First-principles data

Calculations on an In atom (bonded to 5 O; 3.83 Å from the defect) at interstitial H (charge +1; as a hydroxyl; nearest metals Ga at 2.5 Å, Ga at 2.6 Å, In at 2.6 Å, Ga at 2.9 Å and Zn at 3.1 Å) in amorphous InGaZnO4 with r2SCAN (remark: such values missed their lab check, which had only other elements; a learned potential made the glass) yield a quadrupole coupling C_Q of ¹¹⁵In of 209 MHz and a field-gradient asymmetry η of 0.89.